| crystal | case | theory | remark | result |
|---|---|---|---|---|
| SiH3N(CH3)2 adsorbed on Si-terminated C54-TiSi2(111) precovered with 4.4 CH3CH(CH3)O per nm² | 1.36 nm² cell | RPBE//rev-vdW-DF2 | the same calculation in rev-vdW-DF2 missed its lab check on clean surfaces; the surface itself rearranges; the layer rearranges into a lower form than its reference; an adsorbed state may be short-lived; it may split as it lands; the search may have missed a lower arrangement of the layer | E<sub>ads</sub> (negative if bound) 0.14 eV |
| CH<sub>2</sub>CHNH<sub>2</sub> adsorbate on the Co/Si-terminated CoSi<sub>2</sub>(110) facet | - | r2SCAN+rVV10//rev-vdW-DF2 | the same calculation in rev-vdW-DF2 missed its lab check | E<sub>ads</sub> (negative if bound) -1.80 eV; reaction energy to form it from the gases CH<sub>4</sub>, NH<sub>3</sub> and H<sub>2</sub> 1.33 eV |
| HI(ad) on a Ru(0001) slab preloaded with 1.9 C5H4Et groups per nm² | 1.59 nm² cell | optB88-vdW//rev-vdW-DF2 | the same calculation in rev-vdW-DF2 missed its lab check on clean surfaces | E<sub>ads</sub> (negative if bound) -0.68 eV |
| Si<sub>2</sub>H<sub>6</sub>(ad) on a Mo(321) slab preloaded with 1.8 acac ligands per nm² | 1.67 nm² cell, acac: acetylacetonate | r2SCAN+rVV10//rev-vdW-DF2 | the same calculation in rev-vdW-DF2 missed its lab check on clean surfaces; an adsorbed state may be short-lived; only a state on top of the layer, and a chemisorbed one may have been missed; it may split as it lands; the layer has a lower arrangement that the search missed | E<sub>ads</sub> (negative if bound) -0.41 eV |
| AlMe2(OiPr) adsorbed on fluorinated anatase TiO2(101), with 5.2 terminal F and 5.2 bridging F per nm² | coverage 0.86 per nm², intact | r2SCAN+rVV10 | not checked against measurements; counts from the monomer, though the vapour can be largely dimers | adsorption energy E<sub>ads</sub> (negative = exothermic) -1.69 eV |
| RuCp2 adsorbed on GaN(0001), with three Cl for every four top Ga atoms | coverage 0.95 per nm², intact | rev-vdW-DF2//r2SCAN+rVV10 | not checked against measurements; the gap nearly closes, so it's sensitive to the cell and method; the slab has an unscreened polarization field | adsorption energy E<sub>ads</sub> (negative = exothermic) -0.42 eV |
| Al(CH<sub>3</sub>)Cl<sub>2</sub> adsorbed on the mixed aluminum/cobalt-terminated (110) face of CoAl already carrying 13.2 aluminum adatoms per square nanometer | 0.91 nm² cell | RPBE//rev-vdW-DF2 | the same calculation in rev-vdW-DF2 missed its lab check on clean surfaces; a bond is so stretched that an adsorbate may be little more than its pieces | E<sub>ads</sub> (negative if bound) -0.93 eV |
| RuCl2(CO)3 adsorbed on Al-terminated RuAl(100) precovered with 14.9 Al per nm² | 1.07 nm² cell | optB88-vdW//rev-vdW-DF2 | the same calculation in rev-vdW-DF2 missed its lab check on clean surfaces; it may split as it lands; the layer is metastable | E<sub>ads</sub> (negative if bound) -4.62 eV |